## Mg3PtZn in Pmmn
r²SCAN results
Re(ε) at 633 nm: -18
imaginary permittivity ε″ at 633 nm: 14